Calculated properties

Within r²SCAN+D3(BJ)-ATM, Cs$_2$VF$_4$ (001) (space group I4/mmm) (t$_{film}$ = 14.6 Å) (remark: not the ground state) is found to have an ionization energy of 0.90 eV. Within PBEsol+DMFT, the (001) surface of MnP-type FeAs (space group Pnma) (8.9 Å film) (remark: not the ground state) is found to have a largest lasting moment of a d shell in the paramagnet of 1.605 μB, a largest instantaneous moment of a d shell of 2.188 μB and a mass enhancement of the quasiparticles of 2.694. PtSeTe (space group P3m1) was studied in PBEsol, where its density of states within about 0.4 eV of the Fermi level equals 0.370 states/eV per atom. Within PBEsol, a (10$\bar{1}$0)-oriented slab of ScInTe$_2$ (around 11 Å in thickness, indices relative to the ordered structure's axes, outermost In exchanged for Au) is found to have a mean distance to the nearest neighbour of 2.825 Å, a height between the outermost atoms of 9.856 Å and a distance from a replaced site to the nearest atom of the rest of the film of 2.736 Å. Pb substituting for Ge (site 1 of 3) in HfCo6Ge4Si2 (space group P312) (1 in 12) was studied in r2SCAN, where its lattice constant a equals 4.991 Å, its lattice constant c equals 7.664 Å, its mean distance from the doped site to its 6 nearest neighbours equals 2.519 Å and its change in volume per atom equals 2.271 %. Within PBEsol, La$_5$RuSn$_2$ (010) (space group Pbam) (t$_{film}$ = 12.5 Å) is found to have a work function of 2.93 eV. Neutral Sb$_{\mathrm{i}}$ in BaIrSbO$_6$ (space group P312) (pure-element reservoirs, 27-atom supercell) was studied in PBEsol, where its formation energy equals -1.81 eV. Within rMS-RPBEl, SnGeSi$_4$C$_4$ (space group Cm) is found to have a density of states within about 0.4 eV of the Fermi level of 0.087 states/eV per atom. Si$_{\mathrm{Sb}}$ in In$_3$SbS$_6$ (space group P2$_1$/m) (substituted fraction x = 1/4) was studied in optB88-vdW, where its net spin moment of the cell equals 1 μB and its largest spin moment on one atom equals 0.505 μB. Within r2SCAN, In$_6$SnP$_4$As$_2$Sb (space group C2) (dopants far apart) (remark: doubtful: the reference from which the result counts may be unsound) is found to have an interaction energy of the pair (negative for attraction) of 0.036 eV. A (10$\bar{1}$0)-oriented slab of Au$_5$Ag (t$_{film}$ ≈ 9 Å, surface ∥ parent {11-20}_hex, Ni replacing the outermost Au) was studied in PBEsol, where its mean distance to the nearest neighbour equals 2.479 Å, its height between the outermost atoms equals 6.215 Å and its distance from a replaced site to the nearest atom of the rest of the film equals 2.455 Å. BaCaMg2Bi4 (space group Imma) was studied in SevenNet-0 (machine-learned potential), where its bulk modulus equals 25 GPa. A neutral Sn-on-Se antisite (3-fold site) in Cr4SnSe8 (space group F-43m) (26-atom cell) was studied in PBEsol, where its mean outward shift of the defect site's first shell of neighbours equals -0.072 Å and its largest shift of a host atom equals 0.127 Å. Tl$_{\mathrm{Sn}}$ (site 1 of 3) in Sn$_5$O$_6$ (space group P2$_1$/c) (10% Tl-doped) was studied in MVS, where its calculated widest gap near the Fermi level equals 0.908 eV and its calculated gap between filled and empty levels equals 0.000 eV. Nb$_2$CoNi$_3$ (10$\bar{1}$0) (space group P6$_3$/mmc) (t$_{film}$ = 4.1 Å) was studied in PBEsol, where its density of states within about 0.2 eV of the Fermi level equals 1.523 states/eV per atom and its largest spin moment on one atom equals 0.000 μB. Nb$_4$SnC$_2$P (space group P$\bar{6}$m2) was studied in SevenNet-l3i5 (machine-learned potential) (remark: without LO-TO splitting), where its highest zone-center phonon equals 534 cm⁻¹. I$_{\mathrm{Te}}$ (next to 1 Cd and 3 Mg) in Mg$_3$Cd$_3$S$_4$Te$_2$ (space group P3m1) (substituted fraction x = 1/8) was studied in LDA (remark: doubtful: it includes the strain energy of another functional's geometry), where its substitution energy equals 0.04 eV. Within MACE-MPA-0 (machine-learned potential), Zr$_3$TiO$_8$ (space group Immm) is found to have a volume of 12.7 Å³ per atom. rubidium iodate (space group Pmn2$_1$) was studied in MACE-MPA-0 (machine-learned potential), where its formation energy equals -1.16 eV per atom. Within r2SCAN, SrAgAuSnS4 (space group C2) is found to have a formation energy of -0.85 eV per atom. The (100) surface of Cs2CdGeTe4 (space group I-42m) (4.5 Å film) was studied in WC, where its calculated band gap equals 1.40 eV. Within r2SCAN, gadolinium ditelluride (100) (space group P4/nmm) (t$_{film}$ = 6.6 Å) (remark: doubtful: it includes the strain energy of another functional's geometry) is found to have a surface energy of 0.66 J/m². Neutral v$_{\mathrm{V}}$ in Ti$_3$VC$_2$N$_2$ (space group P4/mmm) (pure-element reservoirs, 32-atom supercell) was studied in HSE06 (remark: doubtful: it includes the strain energy of another functional's geometry), where its formation energy equals 4.71 eV. FeNi$_5$Ga$_2$ (space group I4/mmm) was studied in r2SCAN, where its density of states within about 0.2 eV of the Fermi level equals 0.682 states/eV per atom, its spin polarisation near the Fermi level equals -48.82 % and its largest spin moment on one atom equals 3.264 μB. Within HSE06, Sn$_{\mathrm{As}}$ (site 2 of 3) in In$_6$NAs$_5$ (space group Cm) (substituted fraction x = 1/15) is found to have a calculated gap between filled and empty levels of 0.000 eV. Sr$_5$N$_2$S$_2$ (100) (space group C2/m) (t$_{film}$ = 11.3 Å) was studied in HISS, where its calculated smallest direct gap equals 2.125 eV. Within HSE12, neutral Hf$_{\mathrm{Ti}}$ (next to 3 C and 3 N) in HfTi$_3$C$_2$N$_2$ (space group R$\bar{3}$m) (32-atom supercell) is found to have a density of states within about 0.4 eV of the Fermi level of 0.234 states/eV per atom. W$_{\mathrm{Mo}}$ in MoCu$_2$Al$_6$ (space group P$\bar{3}$m1) (substituted fraction x = 1/4) was studied in LDA (remark: doubtful: it includes the strain energy of another functional's geometry), where its substitution energy equals 0.65 eV. Within rVV10, neutral V$_{\mathrm{Se}}$ (site 5 of 8) in Nb$_2$WMoSe$_8$ (space group P1) (pure-element reservoirs, 24-atom supercell) is found to have a formation energy of 2.53 eV. Within SevenNet-l3i5 (machine-learned potential), neutral V$_{\mathrm{Nb}}$ (next to 13 Nb and 1 Rh) in Nb$_8$Rh (space group I4/mmm) (27-site supercell, μ_Rh at the Rh-rich limit) is found to have a formation energy of 2.36 eV. A neutral La vacancy in CsLaTe2 (space group R-3m) (28-atom cell) was studied in PBEsol+SOC (remark: doubtful: the moment doesn't fit the electron count, so bands are partly filled on this k-mesh), where its calculated widest gap near the Fermi level equals 1.349 eV and its calculated gap between filled and empty levels equals 0.000 eV. Zr$_2$Ge (10$\bar{1}$0) (space group P$\bar{6}$2m) (t$_{film}$ = 12.8 Å) was studied in r2SCAN, where its mean distance to the nearest neighbour equals 2.780 Å, its distance between the film's outermost nuclei equals 11.14 Å and its shortest distance between two atoms equals 2.715 Å.